Q: What does r2SCANh give for Zr8O7Se9 (R3) (spin-restricted)?
A: The formation energy is -2.47 eV per atom.

Q: What does r2SCAN meta-GGA give for GaInCu2S4 (I-42m)?
A: The formation energy is -0.68 eV per atom.